DFT results

Calculations on an O atom (neighbours Ga at 1.88 Å (which has 5 O), In at 2.01 Å (5 O), In at 2.09 Å (6 O)) in amorphous InGaZnO4 (cooled at 270 K/ps) (defect-free, quenched sample 8, rearranged to a lower form, 1 eV broadening, energy scale calibrated to ZnO's measured peak) with r2SCAN with half a core hole (remark: such values missed their lab check; a learned potential made the glass) yield an O K-edge XANES peak energy (peak 5 of 5) of 544.9 eV.